Computed values

Compound	Symmetry	System	Method	Remark	Result
orthorhombic platinum monosilicide(011) surface	No. 62	-	RPBE	-	RPBE Ead(CO) -0.39 eV
orthorhombic ScMoSi(210) surface	No. 62	slab: large	RPBE	-	RPBE Ead(CO) -1.861 eV
Ti2InN	P63/mmc	(10-10) surface	RPBE	-	RPBE Ead(CO) -1.10 eV
tetragonal LaNi2GeSb	No. 129	-	RPBE	−1.13 eV on another face	RPBE Ead(CO) -1.69 eV
trigonal TlInTe(0001) surface	No. 156	-	RPBE	relaxed again to a c axis 14% longer than its try's	RPBE Ead(CO) -0.02 eV
orthorhombic HfZr5N3	No. 65	-	RPBE	−3.33 eV and −2.14 eV on other faces	RPBE Ead(CO) -2.078 eV
monoclinic YTa3N6(10-3) surface	No. 11	slab: large	RPBE	-	RPBE Ead(CO) -0.33 eV
cubic Zr4Pd2N	No. 227	-	RPBE	-	RPBE Ead(CO) -2.524 eV
hexagonal Hf6PtAl2(11-21) surface	No. 189	-	RPBE	-	RPBE Ead(CO) -2.995 eV
rhombohedral WIr4(0001) surface	No. 166	slab: large	RPBE	-	RPBE Ead(CO) -1.82 eV
hexagonal Hf3Cu4Ge2(10-11) surface	No. 189	-	RPBE	-	RPBE Ead(CO) -2.02 eV
tetragonal Ti2ZnGa(111) surface	No. 123	-	RPBE	-	RPBE Ead(CO) -1.63 eV
Hf3Ge2	P4/mbm	(211) surface	RPBE	-	RPBE Ead(CO) -2.112 eV
orthorhombic UCrC2(111) surface	No. 62	-	RPBE	-	RPBE Ead(CO) -1.69 eV
Ta3Mo2Os	Cmmm	-	RPBE	−1.75 eV on another face	RPBE Ead(CO) -1.957 eV
Cs2SnAs2	Ibam	(010) surface	RPBE	relaxed again to an a axis 6% longer than its try's	RPBE Ead(CO) -0.12 eV
hexagonal Ta3Se4(10-10) surface	No. 176	-	RPBE	-	RPBE Ead(CO) -2.13 eV; RPBE Ead(COOH) -2.18 eV; CO adsorption energy minus COOH adsorption energy using the RPBE functional 0.04 eV
monoclinic Zr6CN2(131) surface	No. 12	-	RPBE	-	RPBE Ead(CO) -3.64 eV
hexagonal La7Rh3(10-10) surface	No. 186	-	RPBE	-	RPBE Ead(CO) -2.402 eV
rhombohedral Sn3Se4(0001) surface	No. 166	-	RPBE	-	RPBE Ead(CO) -0.01 eV; RPBE Ead(COOH) 0.49 eV; CO adsorption energy minus COOH adsorption energy using the RPBE functional -0.50 eV